compound; symmetry; case; functional; result
NaBe4As3; P4/mmm, no. 123; Li on the Na site, site fraction 1/8; DFT-r2SCAN; substitution energy 0.4 eV
PtAuGa2; P-3m1; neutral H interstitial, 36-atom cell; DFT-HSE06; density of states within about 0.4 eV of the Fermi level 0.294 states/eV per atom
CaCu4SbAs; Cmmm, no. 65; -; DFT-PBEsol; "density of states within about 0.4 eV of the Fermi level 0.246 states/eV per atom; energy of mixing from CaCu4Sb2 and CaCu4As2 in the P42/mnm structure 11.82 meV/atom"
MoVSe4; Pmma; neutral Se-on-V antisite, 24-atom cell; r²SCAN+rVV10; "density of states within about 0.4 eV of the Fermi level 0.393 states/eV per atom; spin polarisation near the Fermi level -5.58 %; largest spin moment on one atom 0.990 μB"